TiNb4 (#87) by HSE => calculated energy gap 0.00 eV
V3Mn2Al (#123) by SOGGA => calculated energy gap 0.00 eV
RuNiAl2 (P4/mmm), +3% biaxial strain in the (100) plane by HSE => calculated energy gap 0.00 eV
Ge2SnSSe2 (#5), C2 order with 56% unlike pairs by OFR2 (remark: doubtful: the gap is so narrow that the bands may be crossed or inverted) => calculated energy gap 0.08 eV
Pb3Zn3SeTe5 (#8), on the lattice of Pb3Cd3SeTe5 by HSE => calculated energy gap 0.55 eV
C4H10F4GeS2 (#14), at 3 GPa by HSE06+D3(BJ) => calculated energy gap 6.06 eV
Pt2NiAuAl6 (#156) by HSE => calculated energy gap 0.00 eV
Fe4Pt5Ni (#123), at 3 GPa by optPBE-vdW => calculated energy gap 0.00 eV
SnMgO2 (#11), on the lattice of SnCdO2 by GGA-PBEsol => calculated energy gap 1.83 eV
Ti4AuIn3 (#123) by HISS+SOC => calculated energy gap 0.00 eV
Ti8MnWCo2 (#12), +1.5% shear strain between [100] and [010] by HSE => calculated energy gap 0.00 eV
YZrN2 (#123) by HSE => calculated energy gap 0.00 eV
Ag4NiIn3 (#10), +3% biaxial strain in the (100) plane by GGA-PBEsol => calculated energy gap 0.00 eV
Pb3Si4C3 (#160) by WC => calculated energy gap 0.00 eV
Au2Sn3Pb (#115) by DFT-LDA => calculated energy gap 0.00 eV
Pb2CdS2Se (#44), +0.75% shear strain between [001] and [100] by GGA-PBEsol => calculated energy gap 0.30 eV
B2 NiMn (Pm-3m) by SCAN+rVV10 => calculated energy gap 0.00 eV; vs experiment: NiMn (L1_0, P4/mmm): band gap 0 eV (a metal, no gap)
Ag2SrO2 (#164), on the lattice of Na2SrO2 by mBEEF => calculated energy gap 0.00 eV
C16H48Ge4Tl2P2 (#2) by r2SCAN+rVV10 => calculated energy gap 3.53 eV
Zn3P2O8 (#2), -0.75% uniaxial strain along [010] by r²SCAN => calculated energy gap 3.95 eV
PbI2, two-dimensional crystal, -1% biaxial strain in its plane by HSE06@PBE => calculated energy gap 3.23 eV
Co2AuCu2In (P3m1), at 4 GPa by GGA-PBEsol => calculated energy gap 0.00 eV
Mo3S5Se (#146) by HSE => calculated energy gap 1.17 eV
K3Au2Br5 (#139) by GW (G0W0 from r2SCAN) => calculated energy gap 1.12 eV
PuIn2 (#65), +1.5% biaxial strain in the (100) plane by HSE (remark: not the ground state) => calculated energy gap 0.00 eV
GeHfO3 (#221), at 9 GPa by HSE => calculated energy gap 2.72 eV
KBa2O6I (#148), +0.8% uniaxial strain along [11-20] by vdW-DF-cx (remark: doubtful: the cells may differ in a second way, such as a distortion that only some of them made, so their differences needn't come from the stated change) => calculated energy gap 2.95 eV
LiIn3Sb2Te2 (P-4m2) by HSE => calculated energy gap 0.96 eV
KYHfTiO6 (#216), at 4 GPa by HSE => calculated energy gap 3.85 eV
ordered BaZn0.5Mg0.5 (#44), on the lattice of Ba2ZnAl by HSE12s+SOC => calculated energy gap 0.00 eV
InSiTe3, sheet, +3% biaxial strain in its plane by TASK => calculated energy gap 1.46 eV
B-Ta2O5, +2.25% uniaxial strain along [100] by HSE => calculated energy gap 4.47 eV; vs experiment: unstrained Ta2O5 (phase not stated): band gap 4.0 eV